Simulation summary

Crystal  Space group  Theory  Density of states N(E) averaged over approximately E_F ± 0.4 eV [states/eV per atom]
Ti₅P₃  No. 193  r2SCAN-L  0.847
IrNi2Zn4  I4/mmm  r²SCAN  0.352